Computed values

Crystal; Case; Method; Remark; Result
ferroelectric orthorhombic hafnium dioxide; defect pair of a Si dopant on a Hf site and a Sc dopant on a Hf site (Si(Hf)–Sc(Hf)), charge -2, spin 1/2, about C1 symmetry, nucleus: Si with 3 O at 1.68 to 1.70 Å, part of the defect and with the most spin; DD-PBE0 on HSE06 geometries; the electron may be partly the host's own; net unpaired spin inside the atomic Voronoi polyhedron 0.599 electrons
(101)-oriented α-cristobalite SiO₂ with a single-silanol surface concentration of 4.9 × 10¹⁴ cm⁻²; "C atom (in C5H12CuNO; bonded to 3 H and C) of the adsorbed product of the step O-H* + Cu(dmap)2 → O-Cu(dmap)* + Hdmap (dmap = 1-dimethylamino-2-propoxo), coverage 0.61 per nm²"; r2SCAN on r2SCAN+rVV10 geometries; the product may have lower forms; "atoms-in-molecules (AIM) charge on C in the ground state -0.01 e; net Bader charge of the core-ionized carbon atom, core-hole charge included -1.12 e; Bader electrons gained by the adsorbate upon core-hole creation (overestimates the charge transfer) 0.10"